Relaxed structures from a DFT study of the ligand transfer F* + Htfac → tfac* + HF (tfac = trifluoroacetylacetonate), which hands tfac to a top Ga atom (originally bonded to 3 F and 2 O) on fluorinated β-Ga2O3(010), with 11.6 F per nm²

They can include metastable forms and reference structures, such as a clean host or a free molecule. Learned potentials proposed many of the starting structures, and made any amorphous part.

A slab (C5F35Ga48H5O58), relaxed in r2SCAN+rVV10 with the first 48 atoms held:
151
Lattice="11.595 0 0 -2.9132 11.8541 0 0 0 27.5" pbc="T T F"
F 0.421 1.846 6.002
F 6.207 1.847 6.006
F 2.45 10.017 6.001
F 8.243 10.016 6
F 1.438 5.93 6.186
F 7.235 5.929 6.186
F 4.337 5.929 6.371
F 10.134 5.93 6.371
Ga 0.072 5.023 7.224
Ga 5.868 5.022 7.224
Ga 2.802 6.839 7.224
Ga 8.6 6.838 7.224
F 1.545 0.019 7.572
F 7.342 0.02 7.572
Ga 1.18 1.976 7.566
Ga 6.975 1.976 7.567
O 1.456 3.825 7.609
F 4.438 3.794 7.647
O 7.253 3.825 7.608
F 10.237 3.793 7.646
O 1.418 8.035 7.608
O 7.216 8.034 7.609
F -1.565 8.067 7.646
F 4.232 8.066 7.645
Ga 1.692 9.885 7.566
Ga 7.489 9.884 7.566
F 1.327 11.842 7.574
F 7.126 11.844 7.573
O 0.003 5.939 8.832
O 2.871 5.923 8.832
O 5.801 5.938 8.832
O 8.669 5.922 8.832
O 2.711 2.022 8.922
O 8.508 2.022 8.923
Ga 2.882 4.02 8.894
Ga 8.68 4.019 8.893
Ga -0.009 7.841 8.893
Ga 5.79 7.84 8.894
O 0.161 9.838 8.921
O 5.959 9.839 8.92
Ga 4.268 1.071 9.055
Ga 10.066 1.071 9.054
O 0.104 1.823 9.086
O 5.9 1.823 9.087
O 2.77 10.037 9.085
O 8.567 10.038 9.085
Ga -1.396 10.79 9.053
Ga 4.402 10.79 9.053
Ga 5.764 4.843 10.314
Ga -0.035 4.85 10.32
Ga 2.906 7.018 10.317
Ga 8.713 7.01 10.322
O 4.157 3.968 10.372
O 9.957 3.967 10.371
O -1.282 7.899 10.376
O 4.514 7.893 10.375
O 1.54 3.849 10.468
O 7.333 3.839 10.471
O 1.34 8.027 10.473
O 7.135 8.005 10.465
O 4.265 0.081 10.618
O 10.066 0.055 10.584
Ga 7.13 1.849 10.569
Ga 1.345 1.858 10.561
Ga 1.53 10.023 10.572
Ga 7.329 9.998 10.555
O -1.393 11.804 10.58
O 4.414 11.795 10.585
O 0.062 5.888 11.85
Ga 2.984 4.08 11.882
Ga 8.782 4.062 11.885
O 5.865 5.86 11.856
O 2.813 5.998 11.859
O 8.611 5.977 11.856
Ga -0.103 7.806 11.895
Ga 5.694 7.772 11.886
O 2.792 2.083 12
O 8.591 2.079 11.983
O 0.087 9.795 11.995
O 5.887 9.763 11.981
Ga 10.162 1.078 12.122
O 5.97 1.938 12.096
O 0.168 1.97 12.074
O 2.688 9.941 12.098
O 8.508 9.881 12.067
Ga -1.491 10.78 12.116
Ga 4.318 10.774 12.127
Ga 4.359 1.066 12.207
O 4.219 4.115 13.367
O 10.021 4.116 13.365
Ga 5.861 4.841 13.381
Ga 0.047 4.887 13.382
Ga 2.813 7.031 13.379
Ga 8.624 6.978 13.393
O -1.346 7.738 13.372
O 4.465 7.732 13.369
O 1.602 3.938 13.499
O 7.418 3.899 13.524
O 7.065 7.922 13.517
O 1.251 7.961 13.522
Ga 7.237 9.933 13.541
O 1.452 0.013 13.601
Ga 1.442 1.918 13.555
Ga 7.241 1.881 13.576
Ga 1.443 9.991 13.613
O 4.403 11.837 13.62
O 7.231 11.838 13.606
O 4.331 0.049 13.77
F 5.724 2.124 14.802
F -0.11 2.155 14.804
Ga 3.089 4 14.843
F 3.01 9.668 14.763
F 8.78 9.688 14.798
O 8.675 2.099 14.853
O 2.817 2.169 14.868
Ga 8.93 3.945 14.865
F 0.087 5.938 14.884
F 2.761 5.945 14.864
F 5.892 5.907 14.876
F 8.585 5.905 14.886
Ga -0.262 7.906 14.884
Ga 5.556 7.867 14.877
O 0 9.749 14.857
O 5.854 9.709 14.855
Ga 10.078 0.904 15.212
Ga -1.415 10.932 15.197
Ga 4.502 10.902 15.226
Ga 4.193 1.009 15.41
F 8.658 11.845 16.062
F 3.184 11.729 16.154
F 2.699 0.02 16.26
F 5.913 11.829 16.277
F 3.84 4.232 16.432
F 9.666 4.087 16.457
F -0.995 7.742 16.463
F 4.868 7.721 16.477
H 5.332 3.76 16.988
O 4.605 1.716 17.142
O 6.217 4.06 17.319
C 5.305 1.362 18.134
F 1.424 11.019 18.05
C 6.693 3.404 18.335
H 8.648 4.174 18.255
C 6.23 2.168 18.784
C 2.193 11.82 18.771
C 7.837 4.076 18.984
F 3.37 11.215 18.978
H 7.545 5.093 19.259
H 6.715 1.758 19.657
H 8.187 3.534 19.857
F 4.521 0.134 19.975
